compound, space group, case, theory, remark, result
gaseous CrCp(CO)(NO)⁺, -, "doublet, cation of: carbonyl(cyclopentadienyl)(nitrosyl)chromium", ωB97X-D3(BJ), a ground state's spin is unsure, zero-point energy 2.763 eV
gaseous GaHI, -, name: hydridoiodogallium, binary-encounter-Bethe (BEB) theory on G0W0 levels//ωB97X-D3(BJ), this method missed its lab check, maximum of the total ionization cross section σ_ion(E) for electron collisions 9.64 Å²
OsAl, "Pm-3m, no. 221", "vacancy-assisted sodium migration, substituting for Os, as a complex with a vacant Os site", r²SCAN, this method missed its lab check; an upper bound, activation energy for diffusion with a frozen-in vacancy concentration 2.56 eV
Ti2AlC, "P63/mmc, no. 194", gallium at an interstitial site, optB86b-vdW on r2SCAN geometries, not checked against measurements, heat of solution of Ga from bulk gallium 0.29 eV